When a Ge substitutional on Zn in SeZn (charge +2, atom: Se with 1 Ge at 2.41 Å and 3 Zn at 2.57 Å, 2.4 Å from the defect) is calculated with HSE06 ΔSCF on r2SCAN geometries (remark: such values missed their lab check, which had only other elements), the Se 3d binding energy shift with respect to the pristine bulk is 1.40 eV.